DFT results

the CaLaCo₄P₄ (101) surface in P4/mmm, no. 123 (10.6 Å film) was studied in vdW-DF-C09, where its net magnetic moment μ equals 0.04 Bohr magnetons per atom.
Co₄Ga₃Ge in P4/mmm, no. 123 was studied in DFT-PBEsol, where its net magnetic moment μ equals 0.18 Bohr magnetons per atom.
the BaRhBiO₆ (112̄0) surface in P312, no. 149 (8.1 Å film) was studied in DFT-PBEsol, where its net magnetic moment μ equals 0.07 Bohr magnetons per atom.
the K₂MnHgCl₆ (110) surface in P1̄, no. 2 (3.6 Å film) was studied in DFT (r2SCAN) (remark: not the ground state), where its net magnetic moment μ equals 0.50 Bohr magnetons per atom.
Within DFT (r2SCAN), the Mn₂Ga₂Sn (101̄0) surface in P3̄m1, no. 164 (7.5 Å film) is found to have a net magnetic moment μ of 1.41 Bohr magnetons per atom.
Mn₂ClI₅ in Amm2, no. 38 was studied in rev-vdW-DF2, where its net magnetic moment μ equals 1.00 Bohr magnetons per atom.
Within SOGGA, a nanosheet of MnCoNiSe₃ in P2₁/m, no. 11 (1 layer) (remark: doubtful) is found to have a net magnetic moment μ of 0.15 Bohr magnetons per atom.
the TaFe₄Al₃ (110) surface in P4/mmm, no. 123 (4.1 Å film) was studied in hybrid DFT (HSE06), where its net magnetic moment μ equals 1.20 Bohr magnetons per atom.
Within DFT (r2SCAN), Ni₄Co₈Pd₃Pt in P3m1, no. 156 is found to have a net magnetic moment μ of 1.17 Bohr magnetons per atom.
The (11-20) surface of Ir2CoZn in R3m (4.0 Å film) was studied in DFT-PBEsol, where its net magnetic moment μ equals 0.53 Bohr magnetons per atom.
A thin film exposing the (101̄0) face of Ti₆NiAs₂ (about 12 Å thick (on the ordered crystal's own axes), with Zr for the outermost Ti) was studied in hybrid DFT (HSE06), where its net magnetic moment μ equals 0.23 Bohr magnetons per atom.
Within hybrid DFT (HSE06), a thin film exposing the (001) face of TiIn (about 10 Å thick ({10-10} on the underlying hexagonal axes), with Cd for the outermost In) is found to have a net magnetic moment μ of 0.79 Bohr magnetons per atom.
WV3Se8 in Cm was studied in rev-vdW-DF2, where its net magnetic moment μ equals 0.15 Bohr magnetons per atom.
Within HISS, TlMnSbI6 in P312 is found to have a net magnetic moment μ of 0.56 Bohr magnetons per atom.
VO₂ in Cmcm, no. 63 was studied in hybrid DFT (HSE06), where its net magnetic moment μ equals 0.33 Bohr magnetons per atom.
The (100) surface of VNiSi in Pnma (8.9 Å film) was studied in DFT-PBEsol (remark: doubtful: the cells may be in different spin or electronic states, so their differences needn't come from the stated change), where its net magnetic moment μ equals 0.15 Bohr magnetons per atom.
ScMnPb in P4/nmm, no. 129 was studied in hybrid DFT (HSE06), where its net magnetic moment μ equals 1.29 Bohr magnetons per atom.
The (10-11) surface of corundum-type V2O3 in R-3c (4.0 Å film) was studied in DFT-PBEsol, where its net magnetic moment μ equals 0.02 Bohr magnetons per atom.
Within hybrid DFT (HSE06), the FePt₅ (101) surface in P4/mmm, no. 123 (8.0 Å film) is found to have a net magnetic moment μ of 0.94 Bohr magnetons per atom.
MgSc₂MnO₆ in R3̄, no. 148 was studied in hybrid DFT (HSE06), where its net magnetic moment μ equals 0.30 Bohr magnetons per atom.
the IrRh₂CoAl₄ (101̄0) surface in R3̄m, no. 166 (6.0 Å film) was studied in DFT (r2SCAN), where its net magnetic moment μ equals 0.13 Bohr magnetons per atom.
Fe5Co in P2/m was studied in TM, where its net magnetic moment μ equals 2.36 Bohr magnetons per atom.
Within DFT (r2SCAN), a thin film exposing the (001) face of HfTi₂VO₈ (about 10 Å thick (on the ordered crystal's own axes), with Se for the outermost O) is found to have a net magnetic moment μ of 0.14 Bohr magnetons per atom.
A nanosheet of CrSeI in P2₁/m, no. 11 (1 layer) was studied in r2SCAN+SOC, where its net magnetic moment μ equals 1.00 Bohr magnetons per atom.